crystal; system; theory; remark; harmonic vibrational frequency of the band's lowest mode [cm⁻¹]; highest harmonic frequency in the band [cm⁻¹]
Si(100)-(2×1), with one H on each dimer atom; band of the bend of SiH bonded to three Si (4 modes per cell) at the reacting site after the step Si-H* + Si(nPr)Cl3 → Si-Si(nPr)Cl2* + HCl, 1.2 nm² cell; r2SCAN+rVV10; the product may have lower forms; 604; 640